{"compound": "La4Mg3Ni", "space_group": "P4/mmm", "method": "DFT-r2SCAN", "unscreened plasma frequency [eV]": 3.04, "√⟨v_F²⟩ [×10⁵ m/s]": 3.78, "ρ·λ [×10⁻¹⁶ Ω m²]": 22.0, "plasma frequency along the direction where it is lowest [eV]": 2.74, "ħω_p (max) [eV]": 3.18, "resistivity scaling figure of merit ρλ for the best axis [×10⁻¹⁶ Ω m²]": 18.7}
{"compound": "Ag5Ba2Ga4", "space_group": "Fmmm", "method": "DFT-r2SCAN", "unscreened plasma frequency [eV]": 3.43, "√⟨v_F²⟩ [×10⁵ m/s]": 4.41, "ρ·λ [×10⁻¹⁶ Ω m²]": 20.6, "plasma frequency along the direction where it is lowest [eV]": 3.32, "ħω_p (max) [eV]": 3.49, "resistivity scaling figure of merit ρλ for the best axis [×10⁻¹⁶ Ω m²]": 19.5}
{"compound": "Hf2MoZr", "space_group": "P4/mmm", "method": "DFT-r2SCAN", "unscreened plasma frequency [eV]": 5.21, "√⟨v_F²⟩ [×10⁵ m/s]": 3.77, "ρ·λ [×10⁻¹⁶ Ω m²]": 7.24, "plasma frequency along the direction where it is lowest [eV]": 3.92, "ħω_p (max) [eV]": 5.75, "resistivity scaling figure of merit ρλ for the best axis [×10⁻¹⁶ Ω m²]": 5.85}
{"compound": "HfNi2Zn3", "space_group": "P6/mmm", "method": "DFT-r2SCAN", "unscreened plasma frequency [eV]": 4.75, "√⟨v_F²⟩ [×10⁵ m/s]": 4.05, "ρ·λ [×10⁻¹⁶ Ω m²]": 10.3, "plasma frequency along the direction where it is lowest [eV]": 4.10, "ħω_p (max) [eV]": 5.83, "resistivity scaling figure of merit ρλ for the best axis [×10⁻¹⁶ Ω m²]": 7.71}